Computed values

We ran PET-MAD-S 1.6 (machine-learned potential) on Al2WO6 (space group No. 162) and found that its lowest ω_opt(Γ) (< 0 if imaginary) is 258.1 1/cm, its orientation-averaged phonon thermal conductivity at 300 K is 20.45 W/mK, its phonon thermal conductivity κph in the plane normal to c at 300 K is 19.31 W/mK, its c-axis phonon thermal conductivity κph at T = 300 K is 22.73 W/mK and its Tr(κL)/3 at 300 K with zero isotopic mass variance is 20.64 W/mK.
We ran PBEsol on Sc4Co (space group No. 87) (under biaxial strain of -0.5% in the (100) plane) and found that its lowest ω_opt(Γ) (< 0 if imaginary) is 87.27 1/cm.
We ran r2SCAN on CsLiZnTe2 (space group No. 156) and found that its lowest ω_opt(Γ) (< 0 if imaginary) is 47.01 1/cm.
We ran PET-OMAD-S (machine-learned potential) on Ga7P3As4 (space group R3m) and found that its lowest ω_opt(Γ) (< 0 if imaginary) is 34.92 1/cm, its orientation-averaged phonon thermal conductivity at 300 K is 23.62 W/mK, its phonon thermal conductivity κph in the plane normal to c at 300 K is 26.74 W/mK, its c-axis phonon thermal conductivity κph at T = 300 K is 17.37 W/mK and its Tr(κL)/3 at 300 K with zero isotopic mass variance is 24.12 W/mK.
When BaPt4Cd (space group No. 216) (+2% biaxial strain in (001), no Poisson relaxation) is calculated with r2SCAN, the lowest ω_opt(Γ) (< 0 if imaginary) is 46.82 1/cm.
We ran r2SCAN on HfNb2Si2C5 (space group No. 160) and found that its lowest ω_opt(Γ) (< 0 if imaginary) is 42.65 1/cm.
When Cu2SnS2Se (space group No. 44) is calculated with r2SCAN, the lowest ω_opt(Γ) (< 0 if imaginary) is 64.40 1/cm, the orientation-averaged phonon thermal conductivity at 300 K is 4.304 W/mK and the Tr(κL)/3 at 300 K with zero isotopic mass variance is 4.344 W/mK.
In the lab, MgAl2O4 (Fd-3m) shows an electronic permittivity of 2.95 (square of refractive index, labelled sodium D line). In the lab, MgAl2O4 (spinel, Fd-3m) shows a refractive index of 1.718 (at 589 nm, red gem spinel). We ran r2SCAN+D3(BJ)-ATM on calcium titanate-type magnesium aluminate and found that its lowest ω_opt(Γ) (< 0 if imaginary) is 119.5 1/cm, its mean electronic dielectric constant ε∞ is 3.083 and its long-wavelength refractive index n∞ averaged over polarisation directions is 1.756.
We ran optB88-vdW on Ti2SSeTe2 (space group No. 6) and found that its lowest ω_opt(Γ) (< 0 if imaginary) is 93.17 1/cm.
We ran r2SCAN+D3(BJ) on Ba3La4O9 (space group No. 155) and found that its lowest ω_opt(Γ) (< 0 if imaginary) is -31.54 1/cm, its mean electronic dielectric constant ε∞ is 3.982, its long-wavelength refractive index n∞ averaged over polarisation directions is 1.996 and its birefringence n∥ − n⊥ relative to the optic axis is -0.015.
When RhAg3Zn4 (space group No. 123) is calculated with PBEsol, the lowest ω_opt(Γ) (< 0 if imaginary) is 63.38 1/cm.
We ran r2SCAN on Al2NP (space group No. 160) (external pressure of 5 GPa) and found that its lowest ω_opt(Γ) (< 0 if imaginary) is 159.9 1/cm.
We ran vdW-DF2 on Ba2SrSb2 (space group No. 164) and found that its lowest ω_opt(Γ) (< 0 if imaginary) is 54.63 1/cm.
We ran PET-OMat-S (machine-learned potential) on Y2NiZnSi2 (space group No. 25) (external pressure of 7.5 GPa) (remark: doubtful: it relaxed to a cell whose proportions differ from the given one's by over 8%) and found that its lowest ω_opt(Γ) (< 0 if imaginary) is 128.4 1/cm.
When D022 NbPd3 ([110], [001] shear strain component = +5.4%) is calculated with WC, the lowest ω_opt(Γ) (< 0 if imaginary) is 139.3 1/cm.
We ran PBEsol on TaV2MoO6 (space group No. 146) (external pressure of 7.5 GPa) (remark: doubtful: it relaxed to a cell whose proportions differ from the given one's by over 8%) and found that its lowest ω_opt(Γ) (< 0 if imaginary) is 154.1 1/cm.
We ran r2SCAN on AlGaSe5 (space group No. 82) (external pressure of 1 GPa) and found that its lowest ω_opt(Γ) (< 0 if imaginary) is 93.31 1/cm, its mean electronic dielectric constant ε∞ is 9.064, its long-wavelength refractive index n∞ averaged over polarisation directions is 3.011 and its birefringence n∥ − n⊥ relative to the optic axis is -0.675.
When RuPb2 (space group No. 140) is calculated with PBEsol, the lowest ω_opt(Γ) (< 0 if imaginary) is 48.08 1/cm.
We ran r2SCAN on Ti3Mn (space group No. 71) and found that its lowest ω_opt(Γ) (< 0 if imaginary) is 86.44 1/cm.
We ran MACE-MPA-0 (machine-learned potential) on CsB2NbO6 (space group No. 166) and found that its lowest ω_opt(Γ) (< 0 if imaginary) is 63.96 1/cm.
When Mg4P6As12S (space group No. 217) is calculated with PBEsol, the lowest ω_opt(Γ) (< 0 if imaginary) is -59.84 1/cm.
We ran r2SCAN on inverse spinel cadmium stannate (space group No. 74) and found that its lowest ω_opt(Γ) (< 0 if imaginary) is 61.04 1/cm, its orientation-averaged phonon thermal conductivity at 300 K is 9.092 W/mK and its Tr(κL)/3 at 300 K with zero isotopic mass variance is 9.238 W/mK.
We ran PBEsol on lead indium tantalate (space group No. 123) and found that its lowest ω_opt(Γ) (< 0 if imaginary) is -160.6 1/cm, its mean electronic dielectric constant ε∞ is 6.854, its long-wavelength refractive index n∞ averaged over polarisation directions is 2.618 and its birefringence n∥ − n⊥ relative to the optic axis is -0.019.
We ran r2SCAN+D3(BJ) on VNICl3 (space group P-1) and found that its lowest ω_opt(Γ) (< 0 if imaginary) is 45.29 1/cm.
When HfZrCo2Zn (space group No. 44) is calculated with HSE06, the lowest ω_opt(Γ) (< 0 if imaginary) is 93.67 1/cm.
We ran r2SCAN on GaPbIO6 (space group No. 149) (under biaxial strain of +1% in the (0001) plane) and found that its lowest ω_opt(Γ) (< 0 if imaginary) is 77.69 1/cm, its mean electronic dielectric constant ε∞ is 4.166 and its long-wavelength refractive index n∞ averaged over polarisation directions is 2.041.
When silver telluride (space group No. 63) is calculated with PBEsol, the lowest ω_opt(Γ) (< 0 if imaginary) is 17.54 1/cm.
When cadmium cyanamide (space group No. 166) ([0001], [11-20] shear strain component = +3%) is calculated with r2SCAN, the lowest ω_opt(Γ) (< 0 if imaginary) is 193.6 1/cm.
We ran HSE06 on WMoSi2C4 (space group P3m1) and found that its lowest ω_opt(Γ) (< 0 if imaginary) is 86.13 1/cm.
When Au6BSn2 (space group No. 225) is calculated with HSE06, the lowest ω_opt(Γ) (< 0 if imaginary) is 29.29 1/cm.
When L12 Fe3Ge ([111] axis strained uniaxially by -3%) is calculated with r2SCAN, the lowest ω_opt(Γ) (< 0 if imaginary) is 196.3 1/cm.
When Ti6O (space group P-31m) (+3.6% uniaxial strain along [0001], other dimensions held) is calculated with PBEsol, the lowest ω_opt(Γ) (< 0 if imaginary) is 136.3 1/cm.